VW in No. 221
functional: optB88-vdW
density of states within about 0.2 eV of the Fermi energy: 0.821 states/eV per atom
Fermi-surface average of v_F: 5.818 10⁵ m/s